At the r²SCAN+rVV10 level, WF6 adsorbed on Co(0001), with a full layer of H in fcc hollows (coverage 1.19 per nm², intact) shows a d_min(F_ads···Co_surf), nonbonded of 3.30 Å and a maximum change in W–F bond length upon adsorption of 0.014 Å.